DFT results

Formula & System & Method & Remark & Result \\
\hline
bare W(110) & reaction Hf(NEtMe)4 → C12H31HfN4* + H* (by C-H scission; Hf(NEtMe)4 = tetrakis(ethylmethylamido)hafnium) at a full inhibitor layer of butylphosphonic acid (bound by BuPO3H2 → PC4H10O3* + ½ H2; 5.4 per nm²), 1.48 nm² cell & r2SCAN+rVV10 & not checked against measurements; from a constrained structure, not a true saddle & transition-state energy (relative to the separated reactants) 7.00 eV; activation barrier (from the adsorbed state) 7.73 eV; shift of the transition-state energy by the inhibitor (inhibited less uninhibited surface, each at its best site) 10.41 eV \\
amorphous Si$_3$N$_4$ with 4.3 NH$_2$ and 4.3 NH per 100 Å² of surface & reaction [C5H9O2]* + MoO2Cl2 → Cl* + [C5H9O2]MoO2Cl at a full inhibitor layer of pivalic acid (bound by tBuCOOH + NH2* → C5H9O2* + NH3; 3.4 per nm²), 1.16 nm² supercell & optB88-vdW//r2SCAN+rVV10 & not checked against measurements; a higher saddle may lie on the way; an unconfirmed saddle; its edge-sharing tetrahedra may be unusually reactive; one patch of a glass that a learned potential made; the slab has a lower form & transition-state energy (relative to the separated reactants) 1.83 eV; activation barrier (from the adsorbed state) 2.25 eV \\
bare (0001) face of ruthenium & reaction [C2H5O]* + MoCl5 → Cl* + [C2H5O]MoCl4 at a full inhibitor layer of ethanol (bound by EtOH → C2H5O* + ½ H2; 5.7 per nm²), 1.57 nm² supercell & rev-vdW-DF2//r2SCAN+rVV10 & not checked against measurements; a lower path may exist; from a constrained structure, not a true saddle; the products lie above the transition state; the top may be a constrained point on the way into the layer & transition-state energy (relative to the separated reactants) -0.49 eV \\
amorphous Al2O3 with 7.2 OH per nm² & reaction O-H* + SiH3Me → O-SiH2Me* + H2 (SiH3Me = methylsilane), 1.11 nm² cell & ωB97M-V//r2SCAN+rVV10 & r2SCAN+rVV10 missed its lab check on barriers; a higher saddle may lie on the way; one patch of a glass that a learned potential made; other bonds change too; the slab has a lower form & transition-state energy (relative to the separated reactants) 0.39 eV \\
bare (110) face of molybdenum & reaction Ru(EtCp)(NC4H4) → C11H12NRu* + H* (by C-H scission; Ru(EtCp)(NC4H4) = (ethylcyclopentadienyl)(pyrrolyl)ruthenium), 1.12 nm² supercell & optB88-vdW//r2SCAN+rVV10 & r2SCAN+rVV10 missed its lab check on barriers & transition-state energy (relative to the separated reactants) -3.46 eV \\
amorphous SiO$_2$ surface with an OH density of 4.1 nm⁻² & reaction [C4H9O3P]H* + Mo(NtBu)2(NMe2)2 → [C4H9O3P]Mo(NtBu)2(NMe2)* + HNMe2 (Mo(NtBu)2(NMe2)2 = bis(tert-butylimido)bis(dimethylamido)molybdenum) at a full inhibitor layer of butylphosphonic acid (bound by BuPO3H2 + OH* → PC4H10O3* + H2O; 3.4 per nm²), less one molecule per cell,, 1.45 nm² supercell & HSE06-D3(BJ)//r2SCAN+rVV10 & not checked against measurements; a lower path may exist; one patch of a glass that a learned potential made; the slab has a lower form; the top may be a constrained point on the way into the layer & transition-state energy (relative to the separated reactants) -0.67 eV \\
bare (100) face of TiN & reaction [C4H9O3P]H* + MoO2Cl2 → [C4H9O3P]MoOCl2(OH)* at a full inhibitor layer of butylphosphonic acid (bound by BuPO3H2 → PC4H10O3* + ½ H2; 5.6 per nm²), 1.78 nm² supercell & rev-vdW-DF2//r2SCAN+rVV10 & not checked against measurements; a higher saddle may lie on the way & transition-state energy (relative to the separated reactants) 2.38 eV; activation barrier (from the adsorbed state) 2.81 eV \\
amorphous HfO$_2$ surface with an OH density of 6.7 nm⁻² & reaction O-H* + MoO2Cl2 → O-MoO2Cl* + HCl at a full inhibitor layer of butanethiol (bound by BuSH + OH* → C4H9S* + H2O; 3.3 per nm²), 1.19 nm² supercell & rev-vdW-DF2//r2SCAN+rVV10 & not checked against measurements; one patch of a glass that a learned potential made; the top may be a constrained point on the way into the layer & transition-state energy (relative to the separated reactants) -0.13 eV; shift of the transition-state energy by the inhibitor (inhibited less uninhibited surface, each at its best site) 0.67 eV \\